DFT results

According to HSE06, MgAu2Ga (space group P63/mmc) (remark: not checked against measurements) has a product of bulk resistivity and electron mean free path for current along a, with constant mean free path of 11.4 ×10⁻¹⁶ Ω m², a c-axis ρ₀λ figure of merit in the constant-mean-free-path approximation of 25.7 ×10⁻¹⁶ Ω m² and a product of bulk resistivity and electron mean free path, averaged over current directions, with constant mean free path of 14.0 ×10⁻¹⁶ Ω m². At the PBEsol level, Ir6Sn5B2 (space group P-62m) (DFT-r2SCAN optimised crystal structure) shows a product of bulk resistivity and electron mean free path for current along a, with constant mean free path of 35.1 ×10⁻¹⁶ Ω m², a c-axis ρ₀λ figure of merit in the constant-mean-free-path approximation of 21.0 ×10⁻¹⁶ Ω m² and a product of bulk resistivity and electron mean free path ρ0λ (constant λ, conductivity averaged over directions) of 28.7 ×10⁻¹⁶ Ω m². According to HSE06, YNiGa2 (space group Cmcm) (r²SCAN meta-GGA geometry, axes labelled b, c, a from longest to shortest) has a product of bulk resistivity and electron mean free path for current along a, with constant mean free path of 12.0 ×10⁻¹⁶ Ω m², a ρλ along the b axis at constant λ of 20.9 ×10⁻¹⁶ Ω m², a c-axis ρ₀λ figure of merit in the constant-mean-free-path approximation of 23.6 ×10⁻¹⁶ Ω m² and a product of bulk resistivity and electron mean free path ρ0λ (constant λ, conductivity averaged over directions) of 17.3 ×10⁻¹⁶ Ω m². According to PBEsol, V3PN (space group Cmcm) (r²SCAN meta-GGA geometry, axes labelled b, c, a from longest to shortest) has a product of bulk resistivity and electron mean free path for current along a, with constant mean free path of 9.19 ×10⁻¹⁶ Ω m², a ρλ along the b axis at constant λ of 16.9 ×10⁻¹⁶ Ω m², a c-axis ρ₀λ figure of merit in the constant-mean-free-path approximation of 8.51 ×10⁻¹⁶ Ω m² and a product of bulk resistivity and electron mean free path ρ0λ (constant λ, conductivity averaged over directions) of 10.5 ×10⁻¹⁶ Ω m². At the PBEsol level, SrAu3In3 (space group Pmmn) (r²SCAN geometry, a < b < c setting) shows a product of bulk resistivity and electron mean free path for current along a, with constant mean free path of 14.1 ×10⁻¹⁶ Ω m², a ρλ along the b axis at constant λ of 18.1 ×10⁻¹⁶ Ω m², a c-axis ρ₀λ figure of merit in the constant-mean-free-path approximation of 23.0 ×10⁻¹⁶ Ω m² and a product of bulk resistivity and electron mean free path ρ0λ (constant λ, conductivity averaged over directions) of 17.7 ×10⁻¹⁶ Ω m². According to PBEsol, LuAu3 (space group Pmmn) (r²SCAN meta-GGA geometry, axes labelled b, c, a from longest to shortest) has a product of bulk resistivity and electron mean free path for current along a, with constant mean free path of 13.4 ×10⁻¹⁶ Ω m², a ρλ along the b axis at constant λ of 12.1 ×10⁻¹⁶ Ω m², a c-axis ρ₀λ figure of merit in the constant-mean-free-path approximation of 18.2 ×10⁻¹⁶ Ω m² and a product of bulk resistivity and electron mean free path ρ0λ (constant λ, conductivity averaged over directions) of 14.1 ×10⁻¹⁶ Ω m². At the PBEsol level, Zr3Al3C5 (space group P63/mmc) (DFT-r2SCAN optimised crystal structure) shows a product of bulk resistivity and electron mean free path for current along a, with constant mean free path of 22.2 ×10⁻¹⁶ Ω m², a c-axis ρ₀λ figure of merit in the constant-mean-free-path approximation of 1050 ×10⁻¹⁶ Ω m² and a product of bulk resistivity and electron mean free path ρ0λ (constant λ, conductivity averaged over directions) of 32.9 ×10⁻¹⁶ Ω m². According to LAK, CsHg2 (space group Imma) (r²SCAN geometry, a < b < c setting) has a product of bulk resistivity and electron mean free path for current along a, with constant mean free path of 22.9 ×10⁻¹⁶ Ω m², a ρλ along the b axis at constant λ of 29.7 ×10⁻¹⁶ Ω m², a c-axis ρ₀λ figure of merit in the constant-mean-free-path approximation of 33.4 ×10⁻¹⁶ Ω m² and a product of bulk resistivity and electron mean free path ρ0λ (constant λ, conductivity averaged over directions) of 28.0 ×10⁻¹⁶ Ω m². According to r²SCAN + SOC, Zr9Pt11 (space group I4/m) (DFT-r2SCAN optimised crystal structure) has a product of bulk resistivity and electron mean free path for current along a, with constant mean free path of 33.5 ×10⁻¹⁶ Ω m², a c-axis ρ₀λ figure of merit in the constant-mean-free-path approximation of 21.2 ×10⁻¹⁶ Ω m² and a product of bulk resistivity and electron mean free path ρ0λ (constant λ, conductivity averaged over directions) of 28.1 ×10⁻¹⁶ Ω m². According to r²SCAN + SOC, YRu4Sn6 (space group I-42m) (DFT-r2SCAN optimised crystal structure) has a product of bulk resistivity and electron mean free path for current along a, with constant mean free path of 44.0 ×10⁻¹⁶ Ω m², a c-axis ρ₀λ figure of merit in the constant-mean-free-path approximation of 33.9 ×10⁻¹⁶ Ω m² and a product of bulk resistivity and electron mean free path ρ0λ (constant λ, conductivity averaged over directions) of 40.0 ×10⁻¹⁶ Ω m². At the r2SCAN level, L21 AgAuZn2 (remark: not checked against measurements) shows a ρ₀ × λ, isotropic constant electron mean free path of 8.53 ×10⁻¹⁶ Ω m². According to RPBE, LiPtGa2 (space group Fm-3m) (remark: not checked against measurements) has a ρ₀ × λ, isotropic constant electron mean free path of 11.4 ×10⁻¹⁶ Ω m². At the RPBE level, L10 NbIr (remark: not checked against measurements; the phonons aren't converged; the lattice has imaginary phonons at 295 K in one or more functionals) shows a product of bulk resistivity and electron mean free path for current along a, with constant mean free path of 5.78 ×10⁻¹⁶ Ω m², a c-axis ρ₀λ figure of merit in the constant-mean-free-path approximation of 6.32 ×10⁻¹⁶ Ω m² and a product of bulk resistivity and electron mean free path, averaged over current directions, with constant mean free path of 5.95 ×10⁻¹⁶ Ω m². According to r²SCAN + SOC, LuPdAl (space group P-62m) (DFT-r2SCAN optimised crystal structure) has a product of bulk resistivity and electron mean free path for current along a, with constant mean free path of 17.9 ×10⁻¹⁶ Ω m², a c-axis ρ₀λ figure of merit in the constant-mean-free-path approximation of 7.77 ×10⁻¹⁶ Ω m² and a product of bulk resistivity and electron mean free path ρ0λ (constant λ, conductivity averaged over directions) of 12.5 ×10⁻¹⁶ Ω m². At the TASK level, AuAl (space group P21/m) (remark: not checked against measurements) shows a ρλ product (constant mean free path), xx, along a of 19.5 ×10⁻¹⁶ Ω m², a ρλ product (constant mean free path), yy, along b of 15.2 ×10⁻¹⁶ Ω m², a zz component of the ρλ product, constant mean free path approximation of 9.86 ×10⁻¹⁶ Ω m², a ρλ product (constant mean free path), xz of 0.838 ×10⁻¹⁶ Ω m² and a product of bulk resistivity and electron mean free path, averaged over current directions, with constant mean free path of 13.7 ×10⁻¹⁶ Ω m². According to PBEsol, BaNi2Ge2 (space group I4/mmm) (r2SCAN structure) has a product of bulk resistivity and electron mean free path for current along a, with constant mean free path of 10.4 ×10⁻¹⁶ Ω m², a c-axis ρ₀λ figure of merit in the constant-mean-free-path approximation of 26.8 ×10⁻¹⁶ Ω m² and a product of bulk resistivity and electron mean free path ρ0λ (constant λ, conductivity averaged over directions) of 13.1 ×10⁻¹⁶ Ω m². At the PBEsol level, Sc3RuC4 (space group Immm) (r²SCAN geometry, a < b < c setting) (remark: the lattice has imaginary phonons at 295 K in one or more functionals) shows a product of bulk resistivity and electron mean free path for current along a, with constant mean free path of 19.1 ×10⁻¹⁶ Ω m², a ρλ along the b axis at constant λ of 14.1 ×10⁻¹⁶ Ω m², a c-axis ρ₀λ figure of merit in the constant-mean-free-path approximation of 55.6 ×10⁻¹⁶ Ω m² and a product of bulk resistivity and electron mean free path ρ0λ (constant λ, conductivity averaged over directions) of 21.3 ×10⁻¹⁶ Ω m². At the HSE06 level, half-Heusler magnesium silver antimonide (DFT-r2SCAN optimised crystal structure) (remark: without dispersion, so weakly bound layers or chains may lie too far apart) shows a ρ₀ × λ, isotropic constant electron mean free path of 52.7 ×10⁻¹⁶ Ω m². At the r²SCAN + SOC level, Mo3Sb7 (space group Im-3m) (r2SCAN structure) shows a ρ₀ × λ, isotropic constant electron mean free path of 25.5 ×10⁻¹⁶ Ω m². At the r2SCAN level, MgAlSi (space group Pnma) (remark: not checked against measurements) shows a product of bulk resistivity and electron mean free path for current along a, with constant mean free path of 38.3 ×10⁻¹⁶ Ω m², a ρλ along the b axis at constant λ of 10.1 ×10⁻¹⁶ Ω m², a c-axis ρ₀λ figure of merit in the constant-mean-free-path approximation of 12.9 ×10⁻¹⁶ Ω m² and a product of bulk resistivity and electron mean free path, averaged over current directions, with constant mean free path of 14.8 ×10⁻¹⁶ Ω m². According to PBEsol, NiAs-type PtSb (space group P63/mmc) (DFT-r2SCAN optimised crystal structure) has a product of bulk resistivity and electron mean free path for current along a, with constant mean free path of 10.2 ×10⁻¹⁶ Ω m², a c-axis ρ₀λ figure of merit in the constant-mean-free-path approximation of 10.9 ×10⁻¹⁶ Ω m² and a product of bulk resistivity and electron mean free path ρ0λ (constant λ, conductivity averaged over directions) of 10.4 ×10⁻¹⁶ Ω m². At the PBEsol level, YNb6Sn6 (space group P6/mmm) (r2SCAN structure) shows a product of bulk resistivity and electron mean free path for current along a, with constant mean free path of 41.2 ×10⁻¹⁶ Ω m², a c-axis ρ₀λ figure of merit in the constant-mean-free-path approximation of 65.9 ×10⁻¹⁶ Ω m² and a product of bulk resistivity and electron mean free path ρ0λ (constant λ, conductivity averaged over directions) of 47.1 ×10⁻¹⁶ Ω m². At the PBEsol level, Ti2Ni-type Hf2Rh (DFT-r2SCAN optimised crystal structure) shows a ρ₀ × λ, isotropic constant electron mean free path of 21.8 ×10⁻¹⁶ Ω m². According to PBEsol, epsilon-Cu3Sn (space group Pmmn) (r2SCAN structure, axes a < c < b) has a product of bulk resistivity and electron mean free path for current along a, with constant mean free path of 9.45 ×10⁻¹⁶ Ω m², a ρλ along the b axis at constant λ of 9.49 ×10⁻¹⁶ Ω m², a c-axis ρ₀λ figure of merit in the constant-mean-free-path approximation of 10.3 ×10⁻¹⁶ Ω m² and a product of bulk resistivity and electron mean free path ρ0λ (constant λ, conductivity averaged over directions) of 9.72 ×10⁻¹⁶ Ω m². At the HSE06 level, LaSn2 (space group Cmmm) (r2SCAN structure, axes a < c < b) shows a product of bulk resistivity and electron mean free path for current along a, with constant mean free path of 15.8 ×10⁻¹⁶ Ω m², a ρλ along the b axis at constant λ of 28.4 ×10⁻¹⁶ Ω m², a c-axis ρ₀λ figure of merit in the constant-mean-free-path approximation of 20.0 ×10⁻¹⁶ Ω m² and a product of bulk resistivity and electron mean free path ρ0λ (constant λ, conductivity averaged over directions) of 20.2 ×10⁻¹⁶ Ω m². At the PBEsol level, YPd2Si2 (space group I4/mmm) (r2SCAN structure) shows a product of bulk resistivity and electron mean free path for current along a, with constant mean free path of 14.6 ×10⁻¹⁶ Ω m², a c-axis ρ₀λ figure of merit in the constant-mean-free-path approximation of 7.58 ×10⁻¹⁶ Ω m² and a product of bulk resistivity and electron mean free path ρ0λ (constant λ, conductivity averaged over directions) of 11.2 ×10⁻¹⁶ Ω m². At the r2SCAN level, La3Ni4Si4 (space group Immm) (r²SCAN geometry, a < b < c setting) shows a product of bulk resistivity and electron mean free path for current along a, with constant mean free path of 12.4 ×10⁻¹⁶ Ω m², a ρλ along the b axis at constant λ of 14.9 ×10⁻¹⁶ Ω m², a c-axis ρ₀λ figure of merit in the constant-mean-free-path approximation of 23.4 ×10⁻¹⁶ Ω m² and a product of bulk resistivity and electron mean free path ρ0λ (constant λ, conductivity averaged over directions) of 15.8 ×10⁻¹⁶ Ω m². According to HSE06, BaIrGe3 (space group I4mm) (DFT-r2SCAN optimised crystal structure) has a product of bulk resistivity and electron mean free path for current along a, with constant mean free path of 25.2 ×10⁻¹⁶ Ω m², a c-axis ρ₀λ figure of merit in the constant-mean-free-path approximation of 16.2 ×10⁻¹⁶ Ω m² and a product of bulk resistivity and electron mean free path ρ0λ (constant λ, conductivity averaged over directions) of 21.3 ×10⁻¹⁶ Ω m². At the r²SCAN + SOC level, gamma-ZrNiH3 (r²SCAN meta-GGA geometry, axes labelled b, c, a from longest to shortest) shows a product of bulk resistivity and electron mean free path for current along a, with constant mean free path of 11.9 ×10⁻¹⁶ Ω m², a ρλ along the b axis at constant λ of 18.1 ×10⁻¹⁶ Ω m², a c-axis ρ₀λ figure of merit in the constant-mean-free-path approximation of 14.4 ×10⁻¹⁶ Ω m² and a product of bulk resistivity and electron mean free path ρ0λ (constant λ, conductivity averaged over directions) of 14.4 ×10⁻¹⁶ Ω m². At the LAK level, Sc3RhC4 (space group Immm) (r²SCAN geometry, a < b < c setting) (remark: the lattice has imaginary phonons at 295 K in one or more functionals) shows a product of bulk resistivity and electron mean free path for current along a, with constant mean free path of 14.0 ×10⁻¹⁶ Ω m², a ρλ along the b axis at constant λ of 11.8 ×10⁻¹⁶ Ω m², a c-axis ρ₀λ figure of merit in the constant-mean-free-path approximation of 93.9 ×10⁻¹⁶ Ω m² and a product of bulk resistivity and electron mean free path ρ0λ (constant λ, conductivity averaged over directions) of 18.0 ×10⁻¹⁶ Ω m². According to PBEsol, fluorite-type NbH2 (space group Fm-3m) (r2SCAN structure) has a ρ₀ × λ, isotropic constant electron mean free path of 8.20 ×10⁻¹⁶ Ω m². At the r²SCAN + SOC level, NaZnSb (sodium zinc antimonide) (space group P4/nmm) (DFT-r2SCAN optimised crystal structure) (remark: its Fermi surface is small, so slight doping could change this greatly; it has a gap, or nearly one, in some functional, so may be no metal) shows a product of bulk resistivity and electron mean free path for current along a, with constant mean free path of 115 ×10⁻¹⁶ Ω m², a c-axis ρ₀λ figure of merit in the constant-mean-free-path approximation of 633 ×10⁻¹⁶ Ω m² and a product of bulk resistivity and electron mean free path ρ0λ (constant λ, conductivity averaged over directions) of 158 ×10⁻¹⁶ Ω m².